First-principles data

ZnHg<sub>3</sub>SeTe<sub>3</sub> [#160] by r²SCAN => density 7.301 g/cm³, mean distance to the nearest neighbour 2.644 Å, lattice constant a 8.997 Å, lattice constant c 10.99 Å, mean distance from the Zn site to its 4 nearest neighbours 2.621 Å
LuScIn<sub>4</sub>S<sub>8</sub> [#12] by optB88-vdW => density of states within about 0.4 eV of the Fermi level 0.393 states/eV per atom